Calculations on the reaction O-H* + SiH3(NiPr2) → O-SiH3* + HNiPr2 (first ligand exchange) on hydroxylated anatase TiO<sub>2</sub>(001) surface with a terminal OH density of 4.7 nm⁻² (1.28 nm² cell) with RPBE//r2SCAN+rVV10 (remark: not checked against measurements) yield an E<sub>ads</sub> before reaction (negative = bound) of 0.19 eV, an overall reaction energy, from separated reactants to separated products of -0.68 eV, an energy of reaction from isolated reactants to adsorbed products, before any product desorbs of -0.18 eV and an energy required to desorb the gaseous product of -0.50 eV.
Calculations on the reaction O-Fe(C5H5)* + N2H4 → O-Fe(NHNH2)* + CpH (co-reactant's ligand exchange; following O-H* + FeCp2 → O-Fe(C5H5)* + CpH; the grafted Fe is bonded to one O and one OH of the surface) on hydroxylated α-cristobalite SiO<sub>2</sub>(101) with 4.9 single silanols per nm² (1.63 nm² cell) with r2SCAN+rVV10 (remark: not checked against measurements) yield an E<sub>ads</sub> before reaction (negative = bound) of -1.10 eV, an overall reaction energy, from separated reactants to separated products of 0.75 eV, a reaction energy ΔE, separated reactants → separated products, at the most favorable site found of 0.60 eV, an energy of reaction from isolated reactants to adsorbed products, before any product desorbs of -0.34 eV and an energy required to desorb the gaseous product of 1.09 eV.
Calculations on the etch step HF(g) → F (on 1 Ru) + H (on 3 Ru) (HF breaking its H-F bond) on bare Ru(10-10) (0.92 nm² cell) with rev-vdW-DF2//r2SCAN+rVV10 (remark: not checked against measurements; its electronic state is in doubt; r2SCAN+rVV10's magnetism here may be an artefact) yield an E<sub>ads</sub> before reaction (negative = bound) of -0.35 eV and an energy of reaction, separated reactants to product of -1.00 eV.
Calculations on the reaction O-H* + InMe3 → O-InMe2* + CH4 (first ligand exchange) on Ge(100)-(2×1), with one OH and one H on each dimer, and every OH on the same side of the row (1.28 nm² cell) with ωB97M-V//r2SCAN+rVV10 (remark: not checked against measurements) yield an E<sub>ads</sub> before reaction (negative = bound) of -1.11 eV, an overall reaction energy, from separated reactants to separated products of -1.63 eV, an energy of reaction from isolated reactants to adsorbed products, before any product desorbs of -1.82 eV and an energy required to desorb the gaseous product of 0.20 eV.
Calculations on the etch step (*N)(*O)2Si(OH) + H2O(g) → (*N)(*O)Si(OH)2 + *OH (H2O breaking the Si-O back bond, with a neighbouring group of the surface as the proton's relay) on amorphous Si2N2O with 1.7 NH2, 3.4 OH and 3.4 NH per nm² (at the Si that starts bonded to O at 1.62, O at 1.63, O at 1.63 and N at 1.71 Å, whose 1.63 Å bond breaks, 1.18 nm² cell) with HSE06-D3(BJ)//r2SCAN+rVV10 (remark: not checked against measurements; one patch of a glass that a learned potential made; one site of one small amorphous model; the surface is metastable, as it has a lower form) yield an adsorption energy E<sub>ads</sub> before reaction (negative = exothermic) of -0.93 eV and an E(product) − E(separated reactants) at the best site found of -0.32 eV.
With r2SCAN+rVV10, we obtain for the reaction Zn(CH3)2(g) → ZnCH3* + CH3* (dissociative adsorption; ZnCH3 goes to the P atom and CH3 to the In atom) at two bonded surface atoms (bare In and bare P) on clean (2×2)-reconstructed InP(111)A surface (1.80 nm² cell) (remark: not checked against measurements) an E<sub>ads</sub> before reaction (negative = bound) of -0.55 eV and a product energy referenced to the separated reactants of -1.88 eV.
Calculations on the reaction N-H* + SiH2Cl2 → N-SiH2Cl* + HCl (first ligand exchange) on NH<sub>2</sub>/H-terminated Si(100)-(2×1), one of each per dimer, with all NH<sub>2</sub> groups on the same side of the dimer row (1.18 nm² cell) with ωB97M-V//r2SCAN+rVV10 with a CCSD(T) cluster correction (remark: not checked against measurements) yield an E<sub>ads</sub> before reaction (negative = bound) of -0.45 eV.
Calculations on the reaction In(CH3)3(g) → In(CH3)2* + CH3* (dissociative adsorption; In(CH3)2 goes to the N rest atom and CH3 to the In adatom) at an adatom and the nearest rest atom (bare In and bare N) on clean InN(000-1)-(2×2) with In adatoms (1.30 nm² cell) with HSE06-D3(BJ)//r2SCAN+rVV10 (remark: not checked against measurements) yield an E<sub>ads</sub> before reaction (negative = bound) of -2.80 eV and a product energy referenced to the separated reactants of -3.69 eV.
Calculations on the ligand transfer F* + MoO2Cl2 → Cl* + MoO2FCl, which hands Cl to a top Li atom (originally bonded to 5 F) on LiF(100) (1.18 nm² cell) with RPBE//r2SCAN+rVV10 (remark: not checked against measurements) yield an E<sub>ads</sub> before reaction (negative = bound) of 0.27 eV and a net reaction energy including product desorption, relative to the separated reactants of 0.48 eV.
Calculations on the reaction O-H* + TiCl4 → O-TiCl3* + HCl (first ligand exchange) on hydroxylated hexagonal La2O3(0001), with 10.0 OH per nm² (1.20 nm² cell) with r2SCAN+rVV10 (remark: not checked against measurements; other bonds change too) yield an E<sub>ads</sub> before reaction (negative = bound) of -3.57 eV.
With rev-vdW-DF2//r2SCAN+rVV10, we obtain for the ligand transfer F* + SiFCl3 → Cl* + SiF2Cl2, which hands Cl to a top Hf atom (originally bonded to 5 F and 3 O) on F-covered monoclinic HfO<sub>2</sub>(-111), 18.3 F atoms/nm² (1.31 nm² cell) (remark: not checked against measurements; the starting site has a lower form; the surface is metastable, as it has a lower form) an E<sub>ads</sub> before reaction (negative = bound) of -0.38 eV, an energy of reaction from the isolated reactants to the adsorbed products, without desorption of 0.11 eV and an E<sub>rxn</sub> for the most stable form of the surface found, isolated reactants to isolated products of -0.08 eV.
Calculations on the reaction AsH3(g) + Cl* → AsH2* + HCl(g) (exchange with a surface group; the molecule's H atom bonds to the surface group's Cl atom, and the rest of the molecule stays on the surface) at a surface Ga atom on otherwise clean GaP(110) surface (a neighbouring P bears H, 1.25 nm² cell) with rev-vdW-DF2//r2SCAN+rVV10 (remark: not checked against measurements) yield an adsorption energy E<sub>ads</sub> of the reactant (negative = exothermic) of -0.81 eV, an energy of the separated products relative to the separated reactants of 0.79 eV, an E(adsorbed products before desorption) − E(separated reactants) of 0.40 eV and a ΔE<sub>des</sub> (gaseous product) of 0.38 eV.
Calculations on the reaction AlMe2(OiPr) → AlMe(OiPr)* + Me* (dissociative adsorption) on bare monoclinic ZrO<sub>2</sub>(-111) (1.33 nm² cell) with HSE06-D3(BJ)//r2SCAN+rVV10 (remark: not checked against measurements) yield an adsorption energy E<sub>ads</sub> of the reactant (negative = exothermic) of -3.47 eV, a final-state energy referenced to the separated reactants of -3.20 eV and an E<sub>product</sub> − E<sub>separated</sub> reactants at the lowest-energy site found of -3.28 eV.
Calculations on the etch step (*GeH)(*Si)2Si(OH) + H2O(g) → (*GeH)(*Si)Si(OH)2 + *SiH (H2O breaking the Si-Si back bond) on Si<sub>0.5</sub>Ge<sub>0.5</sub>(100) with an Si-OH and an Ge-H end to every dimer, on alternate sides of the row (at a site where one Si atom starts bonded to O at 1.66, Si at 2.35, Si at 2.37, Ge at 2.47 Å, 1.22 nm² cell) with rev-vdW-DF2//r2SCAN+rVV10 (remark: not checked against measurements; one random arrangement of the alloy) yield an E<sub>ads</sub> before reaction (negative = bound) of -0.61 eV, an energy of reaction, separated reactants to product of -0.51 eV and a best-site reaction energy, ΔE<sub>r</sub>, with the separated reactants as the zero of energy of -0.55 eV.
Calculations on the reaction Ga(C2H5)3(g) → Ga(C2H5)2* + C2H5* (dissociative adsorption) at two atoms of one trimer (bare As and bare As) on clean InAs(111)B-2×2 (1.92 nm² cell) with rev-vdW-DF2//r2SCAN+rVV10 (remark: not checked against measurements) yield an E<sub>ads</sub> before reaction (negative = bound) of -0.79 eV and an E(product, best site found) − E(separated reactants) of -1.18 eV.
Calculations on the etch step CF4(g) → CF3 (on 1 Ag) + F (on 3 Ag) (CF4 breaking its C-F bond) on bare Ag(111) (1.15 nm² cell) with r2SCAN+rVV10 (remark: not checked against measurements) yield an E<sub>ads</sub> before reaction (negative = bound) of -0.21 eV and an energy of reaction, separated reactants to product of 0.45 eV.
With rev-vdW-DF2//r2SCAN+rVV10, we obtain for the reaction N-H* + Ni(acac)2 → N-Ni(acac)* + Hacac (first ligand exchange) on β-Si3N4(0001) with 6.0 NH2 and 6.0 NH per nm² (1.50 nm² cell) (remark: not checked against measurements) an E<sub>ads</sub> before reaction (negative = bound) of -0.41 eV, an overall reaction energy, from separated reactants to separated products of 1.42 eV, a reaction energy ΔE, separated reactants → separated products, at the most favorable site found of 0.68 eV, an energy of reaction from isolated reactants to adsorbed products, before any product desorbs of 0.75 eV and an energy required to desorb the gaseous product of 0.66 eV.
With HSE06-D3(BJ)//r2SCAN+rVV10, we obtain for the reaction O-H* + InEt3 → O-InEt2* + C2H6 (first ligand exchange) on a-InGaZnO<sub>4</sub> slab with a surface OH concentration of 6.9 per nm² (1.16 nm² cell) (remark: not checked against measurements; one patch of a glass that a learned potential made) an adsorption energy E<sub>ads</sub> of the reactant (negative = exothermic) of -1.57 eV, an energy of the separated products relative to the separated reactants of -2.35 eV, a ΔE<sub>rxn</sub> (separated reactants → separated products, best site found) of -2.44 eV, an E(adsorbed products before desorption) − E(separated reactants) of -2.70 eV and a ΔE<sub>des</sub> (gaseous product) of 0.35 eV.
With r2SCAN+rVV10, we obtain for the reaction H(g) + H* → H2(g) (abstraction by a radical) at a surface N adatom on H-covered AlN(0001)-2×2 with N adatoms (1.00 nm² cell) (remark: not checked against measurements) an E<sub>ads</sub> before reaction (negative = bound) of -0.04 eV, an overall reaction energy, from separated reactants to separated products of 0.42 eV, an energy of reaction from isolated reactants to adsorbed products, before any product desorbs of 0.38 eV and an energy required to desorb the gaseous product of 0.05 eV.
Calculations on the reaction O-H* + GeBr4 → O-GeBr3* + HBr (first ligand exchange) on hydroxylated α-Al2O3(0001), with 15.3 bridging OH per nm² (1.37 nm² cell) with rev-vdW-DF2//r2SCAN+rVV10 (remark: not checked against measurements) yield an adsorption energy E<sub>ads</sub> of the reactant (negative = exothermic) of -0.52 eV, an energy of the separated products relative to the separated reactants of 0.36 eV and a ΔE<sub>rxn</sub> (separated reactants → separated products, best site found) of 0.00 eV.
Calculations on the ligand transfer F* + AlCl(CH3)2 → Cl* + AlF(CH3)2, which hands Cl to a top Hf atom (originally bonded to 6 F) on a-HfOF<sub>2</sub> (1.39 nm² cell) with RPBE//r2SCAN+rVV10 (remark: not checked against measurements; one site of one small amorphous model) yield an E<sub>ads</sub> before reaction (negative = bound) of -0.46 eV, a net reaction energy including product desorption, relative to the separated reactants of 0.09 eV, an energy of reaction from the isolated reactants to the adsorbed products, without desorption of -0.52 eV and an E<sub>des</sub>(product) of 0.61 eV.
Calculations on the etch step HF(g) → F (on 3 Ti) + H (on 3 Ti) (HF breaking its H-F bond) on bare TiN(111), ending in Ti (0.93 nm² cell) with r2SCAN+rVV10 (remark: not checked against measurements; its electronic state is in doubt; r2SCAN+rVV10's magnetism here may be an artefact) yield an E<sub>ads</sub> before reaction (negative = bound) of -0.56 eV and an energy of reaction, separated reactants to product of -3.79 eV.
Calculations on the reaction O-H* + GaMe3 → O-GaMe2* + CH4 (first ligand exchange) on hydroxylated wz-ZnO ((10-10)) with surface densities of 3.0 terminal OH, 3.0 bridging OH and 3.0 H<sub>2</sub>O per nm² (1.34 nm² cell) with RPBE//r2SCAN+rVV10 (remark: not checked against measurements) yield an E<sub>ads</sub> before reaction (negative = bound) of 0.18 eV, an overall reaction energy, from separated reactants to separated products of -1.39 eV, an energy of reaction from isolated reactants to adsorbed products, before any product desorbs of -1.20 eV and an energy required to desorb the gaseous product of -0.18 eV.
Calculations on the ligand transfer F* + AlCl(CH3)2 → CH3* + AlFCl(CH3), which hands CH3 to a top Sn atom (originally bonded to 6 F) on (001) SnF<sub>4</sub> surface (1.65 nm² cell) with rev-vdW-DF2//r2SCAN+rVV10 (remark: not checked against measurements) yield an E<sub>ads</sub> before reaction (negative = bound) of -0.70 eV, a net reaction energy including product desorption, relative to the separated reactants of -1.91 eV, an energy of reaction from the isolated reactants to the adsorbed products, without desorption of -2.82 eV and an E<sub>des</sub>(product) of 0.91 eV.